Simulation summary

Compound; Functional; Remark; Migration barrier of the pair of substitutional Hf and a vacancy on Ru sites [eV]
Hf diffusion in bulk hcp Ru; DFT (PBEsol); the same calculation in r2SCAN missed its lab check; 2.42